Computed values

cubic spinel cadmium indate, uniaxial strain ∥ [110]: +1.5%, transverse dimensions constant | PBE | energy relative to the unstrained cell 1.719 meV/atom | uniaxial stress, positive in tension 2.838 GPa
TiO2-II [Pbcn], +1% biaxial strain in the (100) plane | rigid-ion Morse (force field) | energy relative to the unstrained cell 2.644 meV/atom | mean in-plane stress, positive in tension 3.998 GPa